First-principles data

With r2SCAN, we obtain for YWPd6 (#123) a shear modulus of 75 GPa and a Young's modulus E of 196 GPa.

With r2SCAN, we obtain for KSc4B6O2 (P-3m1) a shear modulus of 109 GPa and a Young's modulus E of 266 GPa.

With r2SCAN+rVV10, we obtain for PtInTe (#61) a shear modulus of 51 GPa and a Young's modulus E of 132 GPa.

With r2SCAN, we obtain for MnBe2As2 (#164) a shear modulus of 48 GPa and a Young's modulus E of 120 GPa.

Calculations on Mg4Ag11Be (#221) with r2SCAN yield a shear modulus of 20 GPa and a Young's modulus E of 57 GPa.

With r2SCAN, we obtain for Y3IrC (Cmcm) a shear modulus of 20 GPa and a Young's modulus E of 57 GPa.

With r2SCAN+rVV10, we obtain for ZnGeS2 (#164) a shear modulus of 21 GPa and a Young's modulus E of 52 GPa.

Calculations on Zn2GaSbN4 (#7) with r2SCAN+rVV10 yield a shear modulus of 81 GPa and a Young's modulus E of 210 GPa.

With r2SCAN, we obtain for Ni3IrAs3Se5 (#1) a shear modulus of 66 GPa and a Young's modulus E of 162 GPa.

With r2SCAN, we obtain for CrTi5N6 (#12) a shear modulus of 198 GPa and a Young's modulus E of 484 GPa.

Calculations on Lu2Bi2In2S9 (#11) with r2SCAN+rVV10 yield a shear modulus of 23 GPa and a Young's modulus E of 57 GPa.

With r2SCAN, we obtain for PrCo2P2 (I4/mmm) a shear modulus of 66 GPa and a Young's modulus E of 166 GPa.

With r2SCAN+rVV10, we obtain for Ca5Te3 (#139) a shear modulus of 20 GPa and a Young's modulus E of 49 GPa.

With r2SCAN, we obtain for CsTa8B2Te8 (#83) a shear modulus of 13.3 GPa and a Young's modulus E of 34.5 GPa.

With r2SCAN, we obtain for CsSrRu4As4 (#65) a shear modulus of 31 GPa and a Young's modulus E of 80 GPa.

Calculations on Zn7CoSe8 (#216) with r2SCAN yield a shear modulus of 30 GPa and a Young's modulus E of 77 GPa.

Calculations on Zr2Co3Sn2 (R3m) with r2SCAN yield a shear modulus of 75 GPa and a Young's modulus E of 189 GPa.

Calculations on KZnAs (#129) with r2SCAN yield a shear modulus of 19 GPa and a Young's modulus E of 48 GPa.

With r2SCAN, we obtain for InAl3N4 (I-42m) a shear modulus of 108 GPa and a Young's modulus E of 272 GPa.

With r2SCAN, we obtain for RbCuU2V2O12 (#14) a shear modulus of 17 GPa and a Young's modulus E of 45 GPa.

With r2SCAN+rVV10, we obtain for CsDyCdS3 (#63) a shear modulus of 21 GPa and a Young's modulus E of 51 GPa.

Calculations on OsAsSe (#14) with r2SCAN+rVV10 yield a shear modulus of 115 GPa and a Young's modulus E of 283 GPa.

Calculations on CoPt7 (#225) with r2SCAN yield a shear modulus of 84 GPa and a Young's modulus E of 228 GPa.

With r2SCAN, we obtain for Rb2Mg5B4N8 (C2/c) a shear modulus of 15 GPa and a Young's modulus E of 42 GPa.